DFT results

C1 Ga2 Hf2 (P-3m1) by r²SCAN → ρ 10.45 g/cc, decomposition energy (negative if stable) 70 meV per atom, cohesive energy of the solid 5.87 eV/atom, D(EF) 0.21 per eV per atom
Ir2 Pb1 Th2 (Cmmm) by GGA-PBEsol → ρ 14.62 g/cc, D(EF) 0.53 per eV per atom
C3 La4 Th2 (P-3m1) by r2SCAN+rVV10 → ρ 7.44 g/cc, cohesive energy of the solid 6.12 eV/atom, D(EF) 0.457 per eV per atom
LaNi4Pb (F-43m) by r2SCAN+rVV10 → ρ 10.38 g/cc, decomposition energy (negative if stable) 138 meV per atom, cohesive energy of the solid 4.64 eV/atom, D(EF) 0.84 per eV per atom
Mg2 P6 Rh7 Sc2 (Pn-3m) by r²SCAN → ρ 7.05 g/cc, decomposition energy (negative if stable) 23 meV per atom, cohesive energy of the solid 5.13 eV/atom, D(EF) 0.31 per eV per atom
Cu1 Te2 Zr1 (P3m1) by r2SCAN+rVV10 → ρ 6.72 g/cc, decomposition energy (negative if stable) 217 meV per atom, cohesive energy of the solid 4.36 eV/atom, D(EF) 0.43 per eV per atom
Ba1 Ge2 Ni2 (I4/mmm) by r2SCAN+rVV10 → ρ 6.66 g/cc, cohesive energy of the solid 4.53 eV/atom, D(EF) 0.533 per eV per atom
ordered Ba0.5Sr0.5Ir2 (F-43m) by GGA-PBE → ρ 13.75 g/cc, decomposition energy (negative if stable) 3 meV per atom, cohesive energy of the solid 5.62 eV/atom, D(EF) 1.33 per eV per atom
CsCl-type CsH by r²SCAN → ρ 4.01 g/cc, decomposition energy (negative if stable) 15 meV per atom, cohesive energy of the solid 1.75 eV/atom [measured: CsH (Fm-3m): cohesive energy 82.7 kcal/mol, or 1.79 eV per atom (298 K); CsH (cubic, Fm-3m): density 3.42 g/cm³ (298 K)]
Ni32Ge8Si8C (Pm), no spin by r²SCAN → ρ 7.99 g/cc, cohesive energy of the solid 4.91 eV/atom, D(EF) 0.26 per eV per atom
Mg1 O7 P2 Sr1 (P-1) by r2SCAN+rVV10 → ρ 3.65 g/cc, cohesive energy of the solid 5.74 eV/atom
Mg3Zr (Fm-3m) by r²SCAN → ρ 3.15 g/cc, decomposition energy (negative if stable) 119 meV per atom, cohesive energy of the solid 2.60 eV/atom, D(EF) 0.44 per eV per atom
C1 O2 W2 (P-6m2) by r²SCAN → ρ 12.03 g/cc, decomposition energy (negative if stable) 37 meV per atom, cohesive energy of the solid 7.14 eV/atom, D(EF) 0.06 per eV per atom
K2Cu9S6 (P422) by r²SCAN → ρ 4.88 g/cc, cohesive energy of the solid 3.66 eV/atom, D(EF) 0.448 per eV per atom
Al1 Ga1 O6 W1 (P312) by r2SCAN+rVV10 → ρ 7.25 g/cc, decomposition energy (negative if stable) 32 meV per atom, cohesive energy of the solid 6.12 eV/atom
CaHPO4 (P-1) by r²SCAN → ρ 2.88 g/cc, decomposition energy (negative if stable) 36 meV per atom, cohesive energy of the solid 5.29 eV/atom [measured: density 2.929 g/cm³ (monetite, 298 K)]
calcite-type GaBO3 (R-3c) by r²SCAN → ρ 4.98 g/cc, decomposition energy (negative if stable) -28 meV per atom, cohesive energy of the solid 5.85 eV/atom
LaPtP (P-6m2) by r²SCAN → ρ 9.53 g/cc, decomposition energy (negative if stable) 6 meV per atom, cohesive energy of the solid 5.88 eV/atom, D(EF) 0.39 per eV per atom
B1 Pb1 Y3 (Pm-3m) by r²SCAN → ρ 6.28 g/cc, cohesive energy of the solid 4.83 eV/atom, D(EF) 0.246 per eV per atom
Cu4 La3 Pb4 (Immm) by r²SCAN → ρ 9.42 g/cc, decomposition energy (negative if stable) 51 meV per atom, cohesive energy of the solid 3.95 eV/atom, D(EF) 0.27 per eV per atom
Ac2 In1 Ru1 (Pmmn) by r2SCAN+rVV10 → ρ 9.09 g/cc, cohesive energy of the solid 4.57 eV/atom, D(EF) 0.82 per eV per atom
Ba1 Ca1 Pt1 (F-43m) by GGA-PBE → ρ 6.08 g/cc, cohesive energy of the solid 3.72 eV/atom, D(EF) 0.09 per eV per atom
ordered K0.5Li0.5O (P63/mmc) by r²SCAN → ρ 2.54 g/cc, decomposition energy (negative if stable) 86 meV per atom, cohesive energy of the solid 3.34 eV/atom
Ag2 K1 Si2 (I4/mmm) by GGA-PBE → ρ 4.85 g/cc, decomposition energy (negative if stable) 105 meV per atom, cohesive energy of the solid 2.93 eV/atom, D(EF) 0.37 per eV per atom